Simulation summary

Fe3ReO8 [P1], (01-2) surface; r2SCAN meta-GGA (remark: may be polar); surface energy: 0.5 J/m2